When SrMg3Cu2 [P6/mmm] is calculated with TPSS, the density of states N(E) averaged over approximately E$_F$ ± 0.2 eV is 0.563 states/eV per atom. When BeCu2SiS4 [I-42m] (+1% biaxial strain in the (100) plane) is calculated with PBEsol, the energy relative to the unstrained structure is 1.230 meV atom⁻¹ and the mean in-plane stress (negative in compression) is 1.201 GPa. We ran HSE06 on Si2Se3 [R-3m] and found that its calculated band gap is 0.00 eV. We ran PBEsol on the Mn-Fe compound MnFe$_2$ [Cmcm, orthorhombic] (under biaxial strain of -2.4% in the (100) plane) and found that its cell volume per atom is 9.7 Å³/atom.